First-principles data

formula	theory	remark	migration energy of the Ti–vacancy pair on Cu sites [eV]
Ti diffusion in bulk Cu	RPBE+D4	the same calculation in r2SCAN missed its lab check	0.76